Formula & System & Functional & Remark & ²H quadrupole coupling C_Q (eQV_zz/h) [MHz] & Electric-field-gradient (EFG) asymmetry η \\
\hline
amorphous ternary oxide containing indium and gallium in a mole ratio of 2 to 1 & H atom (neighbours Ga at 1.65 Å (which has 3 O), In at 2.03 Å (4 O); nearest O at 2.67 and 2.71 Å) at an O vacancy holding two H (charge 0; as two H on metals; the missing O was bonded to 2 In and 1 Ga; nearest metals Ga at 1.9 Å, In at 2.0 Å, In at 2.1 Å, In at 3.4 Å and In at 3.8 Å) & DFT (r2SCAN) & such values missed their lab check, which had only other elements; a learned potential made the glass; the structure isn't a minimum in HSE06; includes a lasting rearrangement of the glass & 0.065 & 0.21 \\
non-crystalline In2O3 & H atom (of a hydroxyl; nearest O at 0.973 and 2.18 Å; its O has In at 2.19 Å (which has 6 O), In at 2.27 Å (6 O), In at 2.29 Å (5 O)) at interstitial H (charge -1; as a hydroxyl; nearest metals In at 2.6 Å, In at 2.7 Å, In at 2.7 Å, In at 2.9 Å and In at 3.5 Å) & HSE06 on r2SCAN geometries & such values missed their lab check, which had only other elements; a learned potential made the glass; it may ionize in a larger cell; metals trap two of the electrons, and in HSE06 such forms are almost never as stable as charge +1; includes a lasting rearrangement of the glass & 0.277 & 0.00 \\
amorphous multicomponent oxide with In, Ga and Zn cations in a mole ratio of 5:1:6 & H atom (neighbours In at 1.80 Å (which has 3 O), In at 2.05 Å (4 O); nearest O at 2.25 and 2.74 Å) at an O vacancy holding one H (charge -1; as H on metal; the missing O was bonded to 4 In; nearest metals In at 1.5 Å, In at 2.1 Å, In at 2.2 Å, In at 2.5 Å and Zn at 3.7 Å) & DFT (r2SCAN) & such values missed their lab check, which had only other elements; a learned potential made the glass; it may ionize in a larger cell; metals trap two of the electrons, and in HSE06 such forms are almost never as stable as charge +1 & 0.056 & 0.13 \\
amorphous ternary oxide containing gallium and zinc in a mole ratio of 2 to 1 & H atom (neighbours Ga at 1.60 Å (which has 3 O), Zn at 1.97 Å (3 O); nearest O at 2.71 and 2.74 Å) at an O vacancy holding two H (charge 0; as two H on metals; the missing O was bonded to 2 Ga and 1 Zn; nearest metals Ga at 2.0 Å, Zn at 2.0 Å, Ga at 2.3 Å, Ga at 3.2 Å and Ga at 3.2 Å) & HSE06 on r2SCAN geometries & such values missed their lab check, which had only other elements; a learned potential made the glass & 0.084 & 0.07 \\
amorphous multicomponent oxide with In, Ga and Zn cations in a mole ratio of 2:3:1 & H atom (of a hydroxyl; nearest O at 0.970 and 1.99 Å; its O has Zn at 1.96 Å (which has 4 O), Zn at 2.13 Å (5 O)) at interstitial H (charge -1; as a hydroxyl; nearest metals Zn at 2.3 Å, Zn at 2.4 Å, Ga at 2.5 Å, Ga at 2.6 Å and Zn at 2.7 Å) & HSE06 on r2SCAN geometries & such values missed their lab check, which had only other elements; a learned potential made the glass; metals trap two of the electrons, and in HSE06 such forms are almost never as stable as charge +1 & 0.285 & 0.05 \\
amorphous multicomponent oxide with In, Ga and Zn cations in a mole ratio of 4:1:1 & H atom (of a hydroxyl; nearest O at 0.970 and 2.46 Å; its O has Ga at 1.91 Å (which has 4 O), In at 2.28 Å (5 O), In at 2.61 Å (6 O)) at interstitial H (charge -1; as a hydroxyl; nearest metals Ga at 2.4 Å, In at 2.7 Å, In at 2.7 Å, In at 2.9 Å and In at 3.1 Å) & LAK on r2SCAN geometries & such values missed their lab check, which had only other elements; a learned potential made the glass; metals trap two of the electrons, and in HSE06 such forms are almost never as stable as charge +1; includes a lasting rearrangement of the glass & 0.293 & 0.05 \\
amorphous multicomponent oxide with In, Ga and Zn cations in a mole ratio of 2:1:2 & H atom (of a hydroxyl; nearest O at 0.965 and 2.69 Å; its O has Zn at 2.13 Å (which has 5 O), In at 2.21 Å (6 O), Zn at 2.21 Å (5 O)) at interstitial H (charge -1; as a hydroxyl; nearest metals In at 2.7 Å, Zn at 2.7 Å, Zn at 2.7 Å, Ga at 2.9 Å and Zn at 3.0 Å) & DFT (r2SCAN) & such values missed their lab check, which had only other elements; a learned potential made the glass; metals trap two of the electrons, and in HSE06 such forms are almost never as stable as charge +1; includes a lasting rearrangement of the glass & 0.310 & 0.04 \\
amorphous multicomponent oxide with In, Ga and Zn cations in a mole ratio of 3:1:1 & H atom (neighbours In at 1.82 Å (which has 4 O), In at 1.93 Å (5 O); nearest O at 2.64 and 2.68 Å) at an O vacancy with one H 3.9 Å away (charge +1; as H on metal; the missing O was bonded to 1 In and 3 Zn; the metals nearest to the vacant site are Zn at 2.0 Å, Zn at 2.1 Å, Zn at 2.4 Å, In at 2.5 Å and In at 3.0 Å) & HSE06 on r2SCAN geometries & such values missed their lab check, which had only other elements; a learned potential made the glass & 0.064 & 0.27 \\
amorphous ternary oxide containing gallium and zinc in a mole ratio of 1 to 5 & H atom (neighbours Ga at 1.65 Å (which has 3 O), Zn at 1.79 Å (3 O); nearest O at 2.83 and 2.83 Å) at an O vacancy holding one H (charge +1; as H on metal; the missing O was bonded to 1 Ga and 2 Zn; nearest metals Ga at 1.8 Å, Zn at 1.9 Å, Zn at 2.4 Å, Zn at 3.3 Å and Zn at 3.6 Å) & HSE06 on r2SCAN geometries & such values missed their lab check, which had only other elements; a learned potential made the glass & 0.082 & 0.14 \\
amorphous multicomponent oxide with In, Ga and Zn cations in a mole ratio of 1:4:1 & H atom (neighbours Ga at 1.60 Å (which has 3 O), In at 2.12 Å (5 O); nearest O at 2.51 and 2.75 Å) at an O vacancy holding one H (charge -1; as H on metal; the missing O was bonded to 1 In, 1 Ga and 1 Zn; nearest metals Ga at 1.7 Å, In at 2.0 Å, Zn at 2.2 Å, Ga at 3.2 Å and Ga at 3.7 Å) & LAK on r2SCAN geometries & such values missed their lab check, which had only other elements; a learned potential made the glass; metals trap two of the electrons, and in HSE06 such forms are almost never as stable as charge +1 & 0.080 & 0.10 \\
amorphous ternary oxide containing gallium and zinc in a mole ratio of 1 to 2 & H atom (of a hydroxyl; nearest O at 1.033 and 1.46 Å; its O has Ga at 1.99 Å (which has 3 O), Zn at 2.01 Å (4 O), Zn at 2.08 Å (4 O)) at interstitial H (charge -1; as a hydroxyl; nearest metals Ga at 2.4 Å, Zn at 2.5 Å, Zn at 2.5 Å, Zn at 2.7 Å and Zn at 2.7 Å) & DFT (r2SCAN) & such values missed their lab check, which had only other elements; a learned potential made the glass; metals trap two of the electrons, and in HSE06 such forms are almost never as stable as charge +1; includes a lasting rearrangement of the glass & 0.130 & 0.09 \\
amorphous multicomponent oxide with In, Ga and Zn cations in a mole ratio of 10:1:1 & H atom (neighbours In at 1.87 Å (which has 4 O), In at 2.00 Å (4 O); nearest O at 2.88 and 2.88 Å) at an O vacancy holding one H (charge +1; as H on metal; the missing O was bonded to 3 In and 1 Zn; nearest metals In at 2.2 Å, In at 2.3 Å, Zn at 2.7 Å, In at 2.7 Å and Zn at 3.6 Å) & DFT (r2SCAN) & such values missed their lab check, which had only other elements; a learned potential made the glass & 0.058 & 0.16 \\